Simulation summary

Q: What does TPSS give for TaW2Si6 (C2/m)?
A: The density of states within about 0.2 eV of the Fermi level is 0.240 states/eV per atom.